DFT results

cubic beryllium selenide (BeSe) [F-43m], extrinsic stacking fault (ESF) on (111), with a periodicity of 48 Å by TASK on r2SCAN geometries (remark: not checked against measurements; a shift away from the gap comes only from the repetition) -> computed band-gap shrinkage -0.030 eV, valence band edge shift with respect to the perfect crystal 0.014 eV, conduction-band-edge shift with respect to the defect-free crystal, ΔE_CBM 0.043 eV
Ge [P63/mmc], prismatic stacking fault on (11-20), with a shift of 1/2[1-101], repeated every 30 Å by r²SCAN (remark: not checked against measurements) -> computed band-gap shrinkage 0.032 eV, valence band edge shift with respect to the perfect crystal 0.024 eV, conduction-band-edge shift with respect to the defect-free crystal, ΔE_CBM -0.008 eV